First-principles data

Within DD-r2SCANH with spin-orbit coupling, K3MoO3F3 (R3) is found to have an excess of the least direct gap over the band gap by DD-r2SCANH of 0.00 eV.
Within DD-r2SCANH with spin-orbit coupling, BI3 (P63/m) is found to have an excess of the least direct gap over the band gap by DD-r2SCANH of 0.07 eV.
PbCa3S4 (Cmmm) was studied in DD-r2SCANH with spin-orbit coupling, where its excess of the least direct gap over the band gap by DD-r2SCANH equals 0.00 eV.
Within DD-r2SCANH with spin-orbit coupling, K2Se3 (Cmc2_1) is found to have an excess of the least direct gap over the band gap by DD-r2SCANH of 0.10 eV.
Within DD-r2SCANH with spin-orbit coupling, Sn3Te2Br2 (R-3m) is found to have an excess of the least direct gap over the band gap by DD-r2SCANH of 0.00 eV.
Ba2GeI6 (P31m) was studied in DD-r2SCANH with spin-orbit coupling, where its excess of the least direct gap over the band gap by DD-r2SCANH equals 0.35 eV.
Within DD-r2SCANH, KHCl2 (R-3m) is found to have an excess of the least direct gap over the band gap by DD-r2SCANH of 0.00 eV.
Within DD-r2SCANH with spin-orbit coupling, SnK2As2 (Ibam) is found to have an excess of the least direct gap over the band gap by DD-r2SCANH of 0.05 eV.
CuRbSe (P4/nmm) was studied in DD-r2SCANH with spin-orbit coupling, where its excess of the least direct gap over the band gap by DD-r2SCANH equals 0.04 eV.
NASICON-type AgZr2P3O12 was studied in DD-r2SCANH with spin-orbit coupling, where its excess of the least direct gap over the band gap by DD-r2SCANH equals 0.00 eV.
Within DD-r2SCANH with spin-orbit coupling, SnMgNa2S4 (P2/m) is found to have an excess of the least direct gap over the band gap by DD-r2SCANH of 0.23 eV.
Within DD-r2SCANH with spin-orbit coupling, Zn2NBr (I-42d) is found to have an excess of the least direct gap over the band gap by DD-r2SCANH of 0.00 eV.
Within DD-r2SCANH with spin-orbit coupling, Cu2ZnB2Se5 (C2) is found to have an excess of the least direct gap over the band gap by DD-r2SCANH of 0.03 eV.
Within DD-r2SCANH with spin-orbit coupling, NaBa2BO3F2 (P-42_1m) is found to have an excess of the least direct gap over the band gap by DD-r2SCANH of 0.00 eV.
Within DD-r2SCANH, Ca4MgSi2N6 (Fddd) is found to have an excess of the least direct gap over the band gap by DD-r2SCANH of 0.39 eV.
Within DD-r2SCANH with spin-orbit coupling, Ag2BaSiSe4 (I222) is found to have an excess of the least direct gap over the band gap by DD-r2SCANH of 0.20 eV.
NH4In2I3 (P-42m) was studied in DD-r2SCANH with spin-orbit coupling, where its excess of the least direct gap over the band gap by DD-r2SCANH equals 0.43 eV.
WMgCa2O6 (P2_1/c) was studied in DD-r2SCANH with spin-orbit coupling, where its excess of the least direct gap over the band gap by DD-r2SCANH equals 0.05 eV.
Within DD-r2SCANH with spin-orbit coupling, trirutile-type Al2TeO6 is found to have an excess of the least direct gap over the band gap by DD-r2SCANH of 0.00 eV.
LiBa2BO3F2 (Pmc2_1) was studied in DD-r2SCANH with spin-orbit coupling, where its excess of the least direct gap over the band gap by DD-r2SCANH equals 0.00 eV.
ScAgS2 (R3m) was studied in DD-r2SCANH with spin-orbit coupling, where its excess of the least direct gap over the band gap by DD-r2SCANH equals 0.82 eV.
MgCaTe2 (R-3m) was studied in DD-r2SCANH with spin-orbit coupling, where its excess of the least direct gap over the band gap by DD-r2SCANH equals 0.96 eV.
PdNa2H4 (I4/mmm) was studied in DD-r2SCANH with spin-orbit coupling, where its excess of the least direct gap over the band gap by DD-r2SCANH equals 0.07 eV.
ZnLiKO2 (C2/m) was studied in DD-r2SCANH with spin-orbit coupling, where its excess of the least direct gap over the band gap by DD-r2SCANH equals 0.00 eV.